low-density amorphous InGaZnO4 (5.53 g/cm³), Ga atom (bonded to 4 O at 1.82 to 1.94 Å), defect-free, melt-quenched sample 2 by DFT-r2SCAN (remark: such values missed their lab check; a learned potential made the glass) => C_Q(⁷¹Ga) 17.7 MHz, asymmetry parameter η of the electric field gradient tensor 0.56